Calculated properties

| Formula | Space group | System | Theory | Deformation potential constant E_1 for electrons [eV] |
|---|---|---|---|---|
| GaZnAgS₃ | I-42d | temperature: 600, bands: hse06, carriers: electrons, doping: 19 | strained cells' levels (r²SCAN, without spin-orbit coupling) | 6.1 |
| ZnCu₂SiTeSe₃ | P1 | temperature: 600, bands: hse06, carriers: electrons, doping: 19 | strained cells' levels (r²SCAN, without spin-orbit coupling) | 6.0 |
| LiVO₃ (lithium metavanadate) | R-3 | temperature: 900, bands: hse06, carriers: electrons, doping: 19 | strained cells' levels (r²SCAN, without spin-orbit coupling) | 1.5 |
| Li2InAlSe4 | I-4 | - | strained cells' levels (r²SCAN, without spin-orbit coupling) | 2.2 |
| ordered ZnTe₀.₂₅Se₀.₇₅ | R3m | - | strained cells' levels (r²SCAN, without spin-orbit coupling) | 5.9 |
| chalcopyrite copper aluminum ditelluride | - | - | strained cells' levels (r²SCAN, without spin-orbit coupling) | 6.0 |
| AlS (aluminum monosulfide) | P6₃/mmc | - | strained cells' levels (r²SCAN, without spin-orbit coupling) | 2.9 |
| LaSrO₂Br | Cmcm | - | strained cells' levels (r²SCAN, without spin-orbit coupling) | 1.3 |